TaAu2 (P6/mmm), element: Au; PBEsol, harmonic; one-dimensional root mean square displacement of gold atoms at 298 K (PBEsol): 0.072 angstrom